Ga2Al4N5As [Cm, No. 8], neutral Al_Ga (next to 4 N), supercell of 24 atoms; r2SCAN meta-GGA; mean outward displacement of first-shell atoms from the defect site: -0.047 Å; maximum atomic displacement in the host lattice: 0.054 Å
ZrMoSi4C6 [Pmm2, No. 25], neutral V_Si (site 2 of 4), supercell of 48 atoms; r2SCAN meta-GGA; mean outward displacement of first-shell atoms from the defect site: 0.225 Å; maximum atomic displacement in the host lattice: 0.252 Å
TiRu5Al4 [P4/mmm, No. 123], neutral V_Al (site 2 of 2), supercell of 40 atoms; r2SCAN meta-GGA; mean outward displacement of first-shell atoms from the defect site: -0.075 Å; maximum atomic displacement in the host lattice: 0.102 Å
Al7As4Sb3 [Cm, No. 8], neutral Sb_As (site 1 of 4), supercell of 28 atoms; HSE06 hybrid DFT; mean outward displacement of first-shell atoms from the defect site: 0.140 Å; maximum atomic displacement in the host lattice: 0.176 Å
Pd3NiSi4 [Pm, No. 6], neutral V_Pd (site 3 of 3), supercell of 32 atoms; r2SCAN meta-GGA; mean outward displacement of first-shell atoms from the defect site: -0.088 Å; maximum atomic displacement in the host lattice: 0.281 Å
Pd5CuSn2 [Pbam, No. 55], neutral V_Cu, supercell of 32 atoms; r2SCAN meta-GGA; mean outward displacement of first-shell atoms from the defect site: -0.011 Å; maximum atomic displacement in the host lattice: 0.050 Å
Cu11Ga3 [Pm, No. 6], neutral V_Cu (site 3 of 6), supercell of 28 atoms; r2SCAN meta-GGA; mean outward displacement of first-shell atoms from the defect site: -0.024 Å; maximum atomic displacement in the host lattice: 0.085 Å
ScPd12Sn3 [P4/mmm], neutral Sc-on-Pd antisite (site 3 of 5), 32-atom cell; r2SCAN meta-GGA; mean outward displacement of first-shell atoms from the defect site: -0.004 Å; maximum atomic displacement in the host lattice: 0.041 Å
Ag2HgI4 [I-4], neutral Hg-on-Ag antisite (site 1 of 2), 35-atom cell; r2SCAN meta-GGA; mean outward displacement of first-shell atoms from the defect site: 0.256 Å; maximum atomic displacement in the host lattice: 0.257 Å
MgNbPt2 [P4/mmm, No. 123], neutral Nb_Mg, supercell of 32 atoms; r2SCAN meta-GGA; mean outward displacement of first-shell atoms from the defect site: -0.003 Å; maximum atomic displacement in the host lattice: 0.055 Å
Au5Ag7 [Pmm2], neutral Ag vacancy (site 2 of 5), 36-atom cell; r2SCAN meta-GGA; mean outward displacement of first-shell atoms from the defect site: -0.042 Å; maximum atomic displacement in the host lattice: 0.064 Å
Y2Pt3PdGe4 [P-4m2], neutral Ge vacancy (site 3 of 3), 30-atom cell; r2SCAN meta-GGA; mean outward displacement of first-shell atoms from the defect site: -0.203 Å; maximum atomic displacement in the host lattice: 0.422 Å